Computed values

| compound | space group | system | theory | surface energy σ [J/m^2] |
|---|---|---|---|---|
| Pb2PdCl6(0 0 1) surface | P21/c, No. 14 | 4.0 Å thick film | HSE06 | 0.09 |